## monoclinic Hf1 Se2 Sn1 Te2 (No. 12)
PET-MAD-S 1.6 (machine-learned potential) results
remark: doubtful: it relaxed to a cell whose proportions differ from the given one's by over 8%
formation energy from the elements: -0.76 eV/atom

## triclinic Hf3 S4 Se1 Te1 (No. 1)
DFT-LDA results
remark: doubtful: it includes the strain energy of another functional's geometry
formation energy from the elements: -1.47 eV/atom

## tetragonal Ba4 Bi1 I1 Te2 (No. 139)
PET-OMAD-S (machine-learned potential) results
formation energy from the elements: -1.55 eV/atom

## monoclinic Au2 Cd1 Ge1 S3 Se1 (No. 8)
optPBE-vdW results
formation energy from the elements: -0.27 eV/atom

## orthorhombic Cs2 Se3 Zr1 (No. 63)
DFT-LDA results
remark: doubtful: it includes the strain energy of another functional's geometry
formation energy from the elements: -1.39 eV/atom

## trigonal As2 Ca1 La1 Pd2 (No. 164)
vdW-DF-cx results
formation energy from the elements: -1.12 eV/atom

## triclinic Co3 Ni2 Pd1 Pt6 (No. 2)
MACE-MPA-0 (machine-learned potential) results
formation energy from the elements: -0.03 eV/atom

## trigonal Ca1 Mg2 Sb2 (No. 164)
r2SCAN meta-GGA results
formation energy from the elements: -0.88 eV/atom

## monoclinic Bi1 Ga2 In1 P2 (No. 8)
PET-OMAD-S (machine-learned potential) results
formation energy from the elements: -0.15 eV/atom

## trigonal Mn1 Os2 Sc2 Sn1 (No. 164)
DFT-LDA results
remark: doubtful: it includes the strain energy of another functional's geometry
formation energy from the elements: -0.11 eV/atom

## Zr4PdZn (P4/mmm)
r2SCAN meta-GGA results
formation energy from the elements: -0.37 eV/atom

## hexagonal Cu3 Si1 (No. 194)
HSE06 hybrid DFT results
formation energy from the elements: -0.05 eV/atom
experiment: Cu3 Si1 (phase not stated): formation enthalpy = -13.6 kJ/mol